First-principles data

With DD-r²SCAN, we obtain for the (Al_Hf–Hᵢ) defect complex in monoclinic HfO₂ (N↑ − N↓ equivalent to 1 μB at q = -1 and 0 μB at q = -2, higher-lying local minimum at q = -2) (remark: one charge is never the lowest (negative U); a lower electronic state was found; depends on the cell's size; such barriers missed their lab check, and real ones can be far lower) a classical electron-capture energy barrier from the crossing of the configuration-coordinate curves, initial charge -1 of 0.08 eV and an activation barrier for capture of an electron at charge -1, Marcus model of 0.09 eV.

Calculations on the (Al_Si–Au_Si) defect complex in Si (total magnetic moment 1 μB for q = +1 and 2 μB for q = 0) with HISS (remark: the spin is unsure; the carrier changes its orbital on the way; from an extrapolated curve; such barriers missed their lab check, and real ones can be far lower) yield a classical hole capture barrier at charge 0 from the configuration coordinate diagram of 0.02 eV.

Calculations on Tc_Si in 4H-SiC (space group P6₃mc) (at the h site of Si, total magnetic moment 1 μ_B for q = 0 and 0 μ_B for q = -1) with HISS (remark: such barriers missed their lab check, and real ones can be far lower) yield a classical electron-capture energy barrier from the crossing of the configuration-coordinate curves, initial charge 0 of 0.46 eV and an activation barrier for capture of an electron at charge 0, Marcus model of 0.40 eV.

Calculations on a vacancy of Hf in HfSiO4 (space group I41/amd) (net spin 1 μB at charge -1 and 0 μB at charge -2) with r²SCAN (remark: one charge is never the lowest (negative U); from an extrapolated curve; such barriers missed their lab check, and real ones can be far lower) yield a classical hole capture barrier at charge -2 from the configuration coordinate diagram of 0.03 eV and a Marcus activation energy for hole capture by the defect in charge state -2 of 0.00 eV.